DFT results

When TiPd₁₂Al₃ (P4/mmm) is calculated with DFT-r2SCAN, the distance between the nearest palladium and aluminum atoms is 2.70 Å, the distance between nearest palladium atoms is 2.74 Å and the distance between the nearest titanium and palladium atoms is 2.74 Å. When NaNiNpS₃ (Cmcm) is calculated with DFT-r2SCAN, the distance between the nearest nickel and sulfur atoms is 2.27 Å, the distance between the nearest neptunium and sulfur atoms is 2.71 Å and the distance between the nearest sodium and sulfur atoms is 3.00 Å.